## tetragonal BaNi2P4, r2SCAN structure
HSE06 + Boltzmann transport with a constant mean free path results
remark: the same calculation in r2SCAN missed its lab check
ordinary low-field Hall coefficient R_H for B ∥ a at 295 K (negative for electrons): 8.05 ×10⁻¹⁰ m³/C
low-field ordinary Hall coeff. (295 K, B ∥ c, n-type negative): 8.02 ×10⁻¹⁰ m³/C
direction-averaged ordinary low-field Hall coefficient R_H at 295 K (negative for electrons): 8.04 ×10⁻¹⁰ m³/C

## ZnS (space group F-43m), coherent twin boundary on (111), a rotation twin, with 2×10²⁰ free electrons per cm³
DFT (r2SCAN) results
dilatation normal to the fault plane: 0.01 Å

## m-hafnia, substitutional Cr on the Hf site (Cr_Hf), net spin 2 μB at charge +2 and 1 μB at charge +1
HISS results
remark: the same atoms are lower as another defect; the host also self-traps holes; such barriers missed their lab check, and real ones can be far lower
classical hole capture barrier at charge +1 from the configuration coordinate diagram: 0.05 eV
Marcus activation energy for hole capture by the defect in charge state +1: 0.03 eV

## oxygen vacancy in amorphous In–Ga–Zn–O (In:Ga:Zn = 2:1:2), 161-atom sample no. 2, Fermi level at the conduction band minimum, against ½O2
DD-PBE0 results
remark: a learned potential made the glass; not checked against measurements
min. E_f over sites (charge state +2): 2.51 eV
min. E_f over sites (charge state 0): 2.11 eV

## surface reaction SiH3SiH2SiH2_ads → SiH3SiH2_ads + SiH2_ads on tetragonal MoSi2(112), Si termination
rev-vdW-DF2 results
Si–Si separation in the transition state of the bond undergoing scission: 2.41 Å
modulus of the imaginary harmonic frequency of the transition structure on a rigid slab: 84 cm⁻¹
net Bader charge of the adsorbate at the transition state: -0.01 e
ΔZPE‡ (forward): -0.02 eV

## second intermediate in the aqueous cleavage of the Si-Si bond of SiH2(SiH3)-SiH3 (a cluster model of silicon) by F⁻, 3 further explicit waters, etchant at 1 mol/L, associative path; at this point: with the bond broken and a new group on the center
B3LYP-D4/C-PCM results
Si–Si(leaving group) distance: 3.488 Å
Si–F bond distance (new bond): 1.675 Å
angle between the newly formed bond and the leaving-group bond: 163 degrees

## the gas-phase reaction Al(hfac)Cl2 → Al(CF3)Cl2 + CF3C(O)CHCO, hfac: hexafluoroacetylacetonate
optB88-vdW//PBE0-D3(BJ) results
remark: not checked against measurements
heat of reaction, ΔH, at 298 K: 328.4 kJ mol⁻¹

## gaseous SiH3Cl⁺, doublet, cation of: chlorosilane
ωB97X-D3(BJ) results
zero-point vibrational energy (ZPVE): 0.636 eV
lowest harmonic vibrational wavenumber: 474 cm⁻¹
ω_max (harmonic): 2372 cm⁻¹

## Cd-doped wurtzite ZnO with Cd on 25% of cation sites, (0001) film at +1% biaxial strain, one quasi-random Zn36Cd12O48 cell, single domain
r2SCAN+rVV10 results
electronic (clamped-ion) part of the piezoelectric coefficient e33: -0.63 C/m2
ion-relaxation contribution to e33: 2.24 C/m2
clamped-ion elastic stiffness constant c33: 266 GPa

## isolated neutral Y–Zr atom pair, lowest electronic state found, head-on collision, by centre-of-mass energy
scalar-relativistic r2SCAN results
remark: not checked against measurements
r_min(E = 300 eV): 0.909 Å
r_min(E = 1000 eV): 0.648 Å
r_min(E = 3000 eV): 0.4641 Å

## HZO (space group Pc), C-C pair (C_O–C_O), polar orthorhombic phase, Hf and Zr in alternate (001) planes, charge -2, at a 4-fold site of O and a 3-fold site of O, C1 symmetry, atom: one of the defect's two C, with 1 C, 2 Hf, 2 Zr and 1 O as neighbours
DFT (r2SCAN) results
single-atom spring constant k_max along the stiffest direction with all other atoms clamped: 27.6 eV/Å²
on-site IFC (intermediate axis, other atoms fixed): 25.2 eV/Å²
minimum principal value of the onsite force-constant tensor Φ_ii (all other atoms clamped): 13.5 eV/Å²

## YAl3N4 (space group Cm), substitutional Zr on the Al site (Zr_Al), an ordered alloy, on the 2a site with 4 N neighbours at a mean 1.95 Å
DD-RSH-CAM results
remark: a further charge may be stable; this method missed its lab check
maximum stable charge state: 1 e
lowest charge state that is stable: 0.00 e